{"compound": "thermal ALD of CuAl2 on Al-terminated θ-CuAl2(001) from Cu(hfac)2, then Al(C2H5)3", "system": "doses: 10 Pa for 2 s then 100 Pa for 10 s, with 5 s purges, hfac: hexafluoroacetylacetonate", "method": "a mean-field microkinetic model on RPBE//rev-vdW-DF2 (worse than guessing on published processes)", "remark": "this model missed its lab check; the precursor already loosens a ligand as it lands; the model has no sink for the precursor's carbon, so any that stays limits growth; saturation is unsure, as dense layers rebuild the surface; no growth of CuAl2, with solid C favoured; that may be false, as this functional puts deposition too far uphill", "net per-cycle Al growth at 300 °C [atoms/nm²]": 0.00, "net per-cycle Cu growth at 300 °C [atoms/nm²]": 0.00, "net per-cycle Al growth at 400 °C [atoms/nm²]": 0.00, "net per-cycle Cu growth at 400 °C [atoms/nm²]": 0.00}
{"compound": "the reaction chain-C6* → CCCC* + C2* on Al-terminated RuAl(100)", "system": "chain-C6: a chain of bare carbon atoms", "method": "optB88-vdW//rev-vdW-DF2", "remark": "the same calculation in rev-vdW-DF2 missed its lab check", "E_a from the adsorbed reactant [eV]": 1.58}
{"compound": "2H-WSe2", "system": "vacant W site, 2H polytype, at the measured lattice, charge 0, atom: Se with 2 W at 2.45 to 2.55 Å, 2.5 Å from the defect", "method": "r2SCAN", "remark": "the ground state's spin is unsure", "net Bader charge on Se in the ground state [e]": -0.48, "defect-induced change in the Bader charge on selenium [e]": 0.06}
{"compound": "amorphous InGaZnO4", "system": "O atom (bonded to 1 In, 2 Ga and 1 Zn at 1.96 to 2.29 Å), defect-free, quenched sample 4", "method": "r2SCAN", "remark": "such values missed their lab check; a learned potential made the glass; the sign means little, as η is near 1", "¹⁷O quadrupolar coupling constant C_Q [MHz]": -2.04, "asymmetry parameter η of the electric field gradient tensor": 0.95}
{"compound": "CH2CHCH2O(a) → CH2CHCHO(a) + H(a) on the Cu(111) facet", "method": "rev-vdW-DF2", "remark": "not checked against measurements", "reaction energy with each species adsorbed separately [eV]": 0.18}
{"compound": "an isolated pair of neutral He and Ti atoms", "system": "lowest electronic state found, spin-unrestricted", "method": "scalar-relativistic r²SCAN", "expectation value of the S² operator with the atoms 0.6 Å apart": 2.01, "expectation value of the S² operator with the atoms 0.7 Å apart": 2.01, "expectation value of the S² operator with the atoms 0.8 Å apart": 2.01, "expectation value of the S² operator with the atoms 0.9 Å apart": 2.01, "expectation value of the S² operator with the atoms 1 Å apart": 2.01, "expectation value of the S² operator with the atoms 1.1 Å apart": 6.00}
{"compound": "tetragonal P42/nmc ZrO2 with Gd substituting 12.5% of the cation sites and charge-compensating vacancies on 3.12% of the O sites", "system": "in-plane lattice fixed to the polar phase's (111) plane at 0% biaxial strain, most stable orientation of this phase, one Zr28Gd4O62 special quasirandom structure", "method": "r2SCAN", "remark": "the same calculation in r2SCAN+rVV10 missed its lab check; the tetragonal cell is distorted, and is tetragonal only on average", "mean static dielectric constant at fixed strain": 34.0, "strain-clamped static relative permittivity normal to the film, c axis at about 55° to the normal": 30.5, "smallest principal component of the clamped static dielectric tensor": 30.0, "middle eigenvalue of the static dielectric tensor at fixed strain": 33.6, "largest principal static ε_r at constant strain": 38.4}
{"compound": "the gas-phase dissociative electron attachment e⁻ + Si(SiCl3)Cl2 → SiCl2⁻ + SiCl3", "method": "PBE0-D3(BJ)//ωB97X-D3(BJ)", "remark": "not checked against measurements", "E_th (thermochemical, 0 K) [eV]": 0.39}
{"compound": "polar orthorhombic (Pca21) Hf0.5Zr0.5O2", "system": "(011) film at -2% biaxial strain, one quasi-random Hf16Zr16O64 cell, single domain, axis 1 the long one and 3 along the polarization as counted from fluorite", "method": "PBEsol", "remark": "not checked against measurements", "stiffness matrix element C11 [GPa]": 434, "stiffness matrix element C22 [GPa]": 419, "stiffness matrix element C33 [GPa]": 392, "stiffness matrix element C23 [GPa]": 144, "stiffness matrix element C13 [GPa]": 141, "stiffness matrix element C12 [GPa]": 182}
{"compound": "Si3N4(0001) (β phase, NH2: 6.0 nm⁻², NH: 6.0 nm⁻²)", "system": "C atom (bonded to 3 H and Al; one of 2 alike) of intact adsorbed AlHMe2, adsorbed at a surface density of 0.67 × 10¹⁴ per cm²", "method": "PBEsol ΔSCF on r²SCAN+rVV10 geometries", "remark": "its lab check passed, but had no case like this", "carbon 1s ionisation energy referred to the adsorbate-free surface's vacuum level after calibration against a single measured line [eV]": 287.22}
{"compound": "gas-phase ion-pair formation e⁻ + SiCpF3 → SiCpF2⁺ (rearranged) + F⁻ + e⁻", "method": "B2GP-PLYP-D3(BJ)//ωB97X-D3(BJ)", "remark": "not checked against measurements", "E_th (thermochemical, 0 K) [eV]": 10.20}
{"compound": "one S atom replacing one Si atom 4.5 Å under the Si-terminated (111) face of CoSi2", "method": "rev-vdW-DF2", "remark": "this method missed its lab check on pure metals; the thin clean slab is slightly more stable with its upper planes slid", "formation energy of substitutional S on the Si site relative to H2S(g) − H2(g) and Si(s) [eV]": 0.80, "energy of the impurity at this site relative to the same kind of site 6.1 Å deep (negative means more stable here) [eV]": 0.01}
{"compound": "gas-phase electron-impact dissociative ionization AsFCl + e⁻ → Cl⁺ + AsF + 2e⁻", "method": "ωB97M-V//ωB97X-D3(BJ)", "remark": "not checked against measurements", "E_th (thermochemical, 0 K) [eV]": 16.31}
{"compound": "titanium silicide TiSi", "space_group": "Pnma, orthorhombic", "system": "Ti on Si's site paired with one Si vacancy", "method": "r²SCAN + transition-state theory with r²SCAN vibrations", "remark": "this method missed its lab check on diffusion in compounds; a lower path may exist; uses lower magnetic states in which it wasn't relaxed", "lg D of the migrating defect in the [100] direction (a axis), D in cm² s⁻¹, 300 °C": -28.1}
{"compound": "the reaction SiFI3* → SiI3* + F* on Ru/Si-terminated CsCl-type RuSi(110)", "method": "rev-vdW-DF2", "remark": "not checked against measurements", "reaction energy with each species adsorbed separately [eV]": -0.96}
{"compound": "isolated neutral He–B atom pair", "system": "lowest state found, impact parameter b = 0, vs. E_cm", "method": "scalar-relativistic LDA", "remark": "not checked against measurements", "internuclear separation at closest approach for E = 1000 eV [Å]": 0.0921}